Crystal & Space group & Method & Remark & Highest zone-center phonon frequency [cm-1] \\
\hline
GeBiGaS$_{4}$ & I$\bar{4}$m2 & PET-OMat-S (machine-learned potential) & without LO-TO splitting & 253 \\